HSE06 ΔSCF on r2SCAN+rVV10 geometries run on bare wurtzite ZnO(10-10), surface Zn atom (bonded to 3 O, and to Cl of the adsorbate; 0.1 Å above the adsorbate-free surface's top heavy atom) beside reacted SiMe3Cl (split into C3H9Si (on O) and Cl (on Zn)), coverage 0.75 per nm² (remark: its lab check passed, but had no case like this; its calibration, in a metal, may not carry over; other products may be lower) finished: Zn 2p3/2 binding energy (referenced to the vacuum level of the adsorbate-free surface, calibrated to one measured line) = 1027.22 eV